the (112) surface of tetragonal (P42/nmc) HfO2, indexed on the primitive cell, with water at a chemical potential of -1.0 eV from a free molecule's energy at 0 K, lowest termination found; r²SCAN+rVV10 (remark: this method missed its lab check); surface energy 1.19 J/m²